{"formula": "neutral Si–N hydrolysis of Si(NH2)3-NH2 (Si3N4 cluster model) in water", "case": "microsolvated with 1 extra H2O, in neat H2O, associative (via adduct)", "xc": "r2SCAN-D4/SMD//B3LYP-D4", "remark": "this method missed its lab check; in ωB97M-V/SMD it lies below a neighboring minimum, so is no barrier from that side", "ΔG of TS2 vs. separated reactants (Si–N cleavage, 25 °C) [kJ mol⁻¹]": -4.7}
{"formula": "the aqueous cleavage of the Ge-O bond of GeH2(GeH3)-OH (a cluster model of germanium) by F⁻", "case": "3 further explicit waters, etchant at 1 mol/L, associative path", "xc": "PBE0-D3(BJ)/SMD//B3LYP-D4", "remark": "this method missed its lab check; no saddle was found, so a constrained structure stands in for it; in ωB97M-V/SMD it lies below a neighboring minimum, so is no barrier from that side", "ΔG of TS2 vs. separated reactants (Ge–O cleavage, 25 °C) [kJ mol⁻¹]": 79.9}
{"formula": "HF-mediated Si–O bond scission in the SiO2 model cluster Si(OH)3-OSi(OH)3 in water", "case": "2 additional explicit water molecules, 1 M etchant, associative mechanism", "xc": "LC-ωPBE-D3(BJ)/SMD//B3LYP-D4", "remark": "this method missed its lab check; in ωB97M-V/SMD it lies below a neighboring minimum, so is no barrier from that side", "Gibbs free energy change from the isolated reactants to the second transition state (hydrogen transfer) at 25 °C [kJ mol⁻¹]": 41.2}